Calculated properties

According to PET-OMAD-S (machine-learned potential), hexagonal Au2Sb (11-20) in P6_3/mmc (4.2 Å thick) has a surface energy of 0.51 J/m2.
At the MACE-MPA-0 (machine-learned potential) level, tetragonal Li2Cu2TiS4 (001) in I-42m (22.5 Å thick) shows a surface energy of 0.37 J/m2.
At the DFT (LDA) level, the (110) surface of AuSn4 in I41/a (6.6 Å film) shows a surface energy of 0.63 J/m2.
According to hybrid DFT (HSE06), tetragonal YbNi2P2 (100) in I4/mmm (7.7 Å thick) (remark: doubtful: it includes the strain energy of another functional's geometry) has a surface energy of 1.37 J/m2.
At the r2SCAN+SOC level, the (100) surface of Ga2AlN2P in Imm2 (10.2 Å film) (remark: doubtful: it includes the strain energy of another functional's geometry) shows a surface energy of 1.01 J/m2.
At the DFT (r2SCAN) level, orthorhombic MnCoGe (010) in Pnma (5.6 Å thick) shows a surface energy of 1.81 J/m2.
At the MACE-MPA-0 (machine-learned potential) level, rhombohedral Cd3Zn2Se2Te3 (11-20) in R3m (8.7 Å thick) shows a surface energy of 0.20 J/m2.
At the rigid-ion Morse (force field) level, orthorhombic SrSiO3 (010) in Pna2_1 (11.3 Å thick) shows a surface energy of 0.53 J/m2.
At the DFT (PBEsol) level, tetragonal LaMn2GeSi (100) in I4mm (8.0 Å thick) shows a surface energy of 1.81 J/m2.
At the DFT (PBEsol) level, the (110) surface of Pt3AgGa2 in P4/mmm (6.1 Å film) shows a surface energy of 1.34 J/m2.
At the PET-OMAD-S (machine-learned potential) level, the (11-20) surface of Sc3Sb2S in P-3m1 (7.8 Å film) shows a surface energy of 1.04 J/m2.
According to WC, tetragonal CaMgY2 (110) in P4/mmm (5.3 Å thick) (remark: doubtful: it includes the strain energy of another functional's geometry) has a surface energy of 0.89 J/m2.
According to DFT (LDA), monoclinic Sr2Ag2ZrS5 (010) in C2/m (5.8 Å thick) (remark: doubtful: it includes the strain energy of another functional's geometry) has a surface energy of 0.94 J/m2.
According to hybrid DFT (HSE06), monoclinic Sc3Pd7 (100) in C2/m (21.1 Å thick) (remark: doubtful: it includes the strain energy of another functional's geometry) has a surface energy of 1.47 J/m2.
According to rev-vdW-DF2, cubic Sc2PdAg (110) in Fm-3m (9.4 Å thick) (remark: doubtful: it includes the strain energy of another functional's geometry) has a surface energy of 1.32 J/m2.
According to PET-MAD-S 1.6 (machine-learned potential), the (10-10) surface of BaHfS3 in R-3c (6.1 Å film) has a surface energy of 0.76 J/m2.